Calculations on the (Fe(Ga)–O(N)) defect complex in wurtzite GaN (charge +1, spin 5/2, about Cs symmetry, nucleus: Ga with 4 N at 1.94 to 1.96 Å, 3.18 Å from the atom with the most spin, mean of 2 alike) with PBEsol on HSE06 geometries yield an e²qQ/h for ⁶⁹Ga of 6.58 MHz and a Voronoi spin population of the atom of 0.015 electrons.

Calculations on the (Fe(Ga)–Si(Ga)) defect complex in β-Ga2O3 [C2/m, no. 12] (charge +1, spin 5/2, on the Ga site with 4 O at a mean 1.84 Å and the Ga site with 6 O at a mean 2.00 Å, about Cs symmetry, nucleus: Ga with 4 O at 1.83 to 1.87 Å, 3.34 Å from the atom with the most spin, mean of 2 alike) with hybrid DFT (HSE06) yield an e²qQ/h for ⁶⁹Ga of 15.1 MHz, an EFG asymmetry parameter η of 0.83, a Voronoi spin population of the atom of 0.005 electrons, a net s-electron spin within the atom's projector augmented-wave sphere of 0.001 electrons, a spin-up minus spin-down p occupation in the atom's PAW sphere of 0.003 electrons and a d-orbital spin population in the atom's PAW sphere of 0.002 electrons.